Crystal & Method & Remark & Result \\
\hline
Fm-3m Au(111) on P42/mnm MgF2(100) & r²SCAN+rVV10 & - & shortest distance across 2.85 Å; interface dipole -0.03 eV \\
cubic SrZrO$_{3}$ (110)/TaRuSb (110) interface & r²SCAN+rVV10 & - & work of separation 2.51 J/m²; shortest distance across 1.90 Å; interface dipole -1.33 eV \\
Zn$_{2}$V$_{2}$O$_{7}$ (110)/Al$_{5}$C$_{3}$N (0001) interface & r²SCAN+rVV10 & - & work of separation 1.23 J/m²; shortest distance across 1.85 Å; interface dipole 1.30 eV \\
P63/mmc Zr(0001) on F-43m BeTe(110) & r²SCAN+rVV10 & - & shortest distance across 2.55 Å; interface dipole 0.40 eV \\
CsAu (110)/Ba$_{2}$ZnN$_{2}$ (110) interface & r²SCAN+rVV10 & - & work of separation 0.49 J/m²; shortest distance across 3.31 Å; interface dipole -0.22 eV \\
MoSi$_{2}$/Si (111) Schottky contact, with interfacial Pd & DFT-r2SCAN & - & interface energy 1.31 J/m² \\
BaHf$_{0.5}$Ti$_{0.5}$O$_{3}$–PbZrO$_{3}$ heterointerface, pseudomorphic on BaSnO$_{3}$(001) & a dielectric-dependent hybrid + spin-orbit coupling & this method failed a lab check: barrier for electrons & electron barrier from the first layer into the second 0.193 eV \\
TiNi3 on 3C-SiC(110) & r²SCAN with HSE06 band edges & this method failed its lab check & electron barrier 0.61 eV; hole barrier 1.62 eV \\